DFT results

According to r2SCAN+SOC, Ru at the Rh position in YRh₂Zn₃ (P6/mmm) (1 of 12 replaced) has a density of states N(E) averaged over approximately E_F ± 0.4 eV of 0.614 states/eV per atom.

At the HSE level, Ga at the Mg position in MgVO₃ (Cmcm) (1 of 6 replaced) (remark: doubtful: it includes the strain energy of another functional's geometry) shows a substitution energy E_sub of 3.30 eV.